{"compound": "KHgC2N2I", "space_group": "Cmcm, no. 63", "system": "strontium substituting for potassium, 1 in 6", "method": "r²SCAN", "length of lattice vector a [Å]": 4.288, "unit-cell parameter b [Å]": 15.87, "lattice parameter c [Å]": 10.20, "average distance from the dopant site to its 4 nearest neighbors [Å]": 2.646, "volume change per atom [%]": -0.584}